{"formula": "ordered inverse spinel O4SnZn2", "sg": "P4122, tetragonal", "case": "substitutional As impurity at the O site, site 8d, coordination Zn ×3, Sn ×1, d_avg = 2.04 Å", "xc": "DD-RSH-CAM", "distance from the As atom to its nearest neighbour, O (charge +7) [Å]": 1.70, "displacement of the As atom from the lattice site (charge +7) [Å]": 2.53, "distance from the As atom to its nearest neighbour, O (charge +5) [Å]": 1.77, "displacement of the As atom from the lattice site (charge +5) [Å]": 2.11, "distance from the As atom to its nearest neighbour, O (charge +3) [Å]": 1.83, "displacement of the As atom from the lattice site (charge +3) [Å]": 1.24}